PET-OMat-S (machine-learned potential) run on Hf₂NiSi₃ [Fmmm], neutral Ni monovacancy (V_Ni), 36-atom cell, chemical potentials of the pure elements finished: formation energy E_f = 1.19 eV
PET-OMat-S (machine-learned potential) run on AgHg₂AlS₄ [Ama2] finished: bulk modulus B = 44 GPa
r2SCAN+D3(BJ) run on Y₄RuIr₂ [R3̄m] finished: enthalpy of formation = -0.70 eV/atom
vdW-DF-cx run on K₂IrCl₂Br₄(001) surface [C2/m], 5.8 Å thick film finished: near-Fermi-level density of states (DOS, window half-width ≈ 0.2 eV) = 0.894 states/eV per atom, near-E_F spin polarization = -40.62 %, maximum local spin moment = 0.417 Bohr magnetons
r2SCAN+SOC run on CsAlTe₂ [C2/c] finished: directional harmonic mean hole mass ⟨1/m_h*⟩⁻¹ = 1.059 m_e
r2SCAN run on CoPd₃Zr₂Si₄ [C222] finished: bulk modulus B = 169 GPa
r2SCAN run on V₃WCr(001) surface [C2/m], 11.7 Å thick film finished: vacuum work function = 3.77 eV
r2SCAN run on CdZnGeO4 [Imma], Sb substituting for Zn, 1 in 4 finished: calculated largest eigenvalue gap in the neighborhood of the Fermi level = 1.126 eV, calculated energy gap between occupied and unoccupied states = 0.000 eV
r2SCAN run on La₄Rh [I4₁/amd] finished: unit-cell parameter a = 8.879 Å, cell parameter along the c axis = 8.794 Å
HSE06 run on Ti₃V₂C₅(010) surface [C2/m], 8.4 Å thick film finished: near-Fermi-level density of states (DOS, window half-width ≈ 0.2 eV) = 0.187 states/eV per atom
HISS run on MnFeAs(101̄0) surface [P6̄2m], 16.1 Å thick film finished: near-Fermi-level density of states (DOS, window half-width ≈ 0.2 eV) = 0.256 states/eV per atom, near-E_F spin polarization = 17.56 %, maximum local spin moment = 4.130 Bohr magnetons
r2SCAN run on NiAg₈In₅ [Amm2], Zn atom occupying an In lattice site (Zn_In) (site 2 of 5), 20% Zn-doped (remark: doubtful: the k-mesh, or the interpolation on it, may be too coarse) finished: unit-cell parameter a = 4.631 Å, length of lattice vector b = 3.046 Å, cell parameter along the c axis = 35.76 Å
PBEsol run on BaNiGe, (001)-oriented slab, thickness ≈ 8 Å, indices referred to the ordered cell, Ga substituted for the outermost Ge finished: vacuum work function = 3.96 eV
HISS run on Fr2PdSe2 [Immm], neutral Se interstitial, 40-atom cell finished: calculated largest eigenvalue gap in the neighborhood of the Fermi level = 2.076 eV, calculated energy gap between occupied and unoccupied states = 2.076 eV
HSE06 run on V3Ru [Fm-3m] finished: calculated E_g = 0.00 eV
PBEsol run on LuSi₂NbO₈ [I4̄], Al atom occupying a Si lattice site (Al_Si) (site 2 of 2), 1 out of 8 finished: ΔE_sub = 2.01 eV
PBEsol run on Sr₂MgSb₂ [Cmc2₁] finished: average volume per atom = 33.1 Å3/atom
rMS-RPBEl run on Al₂GaPN₂ [C2] finished: near-Fermi-level density of states (DOS, window half-width ≈ 0.4 eV) = 0.106 states/eV per atom
HSE06 run on AgInGeO₄(100) surface [I4̄], 13.5 Å thick film finished: calculated E_g^dir = 2.201 eV
MACE-MPA-0 (machine-learned potential) run on SrScAs [I4/mmm] finished: shear modulus (VRH average) = 24.41 GPa, E_VRH = 58.40 GPa, elastic stiffness coefficient c11 = 68.91 GPa, elastic stiffness coefficient c12 = 31.15 GPa, elastic stiffness coefficient c13 = 17.73 GPa, elastic stiffness coefficient c33 = 37.03 GPa
TASK run on Cd4SeTe2S [Pm] finished: directional harmonic mean hole mass ⟨1/m_h*⟩⁻¹ = 0.313 m_e
rVV10 run on Mo2V2Se7Te [Cm] finished: unit-cell parameter a = 26.99 Å, length of lattice vector b = 3.395 Å, cell parameter along the c axis = 5.880 Å
WC run on Ca8Ga2Si [C2/m], (110) surface, 9.9 Å film finished: near-Fermi-level density of states (DOS, window half-width ≈ 0.2 eV) = 0.740 states/eV per atom
PBEsol run on Ba₃La₃As₂PSe₃ [Cm] finished: calculated E_g = 0.64 eV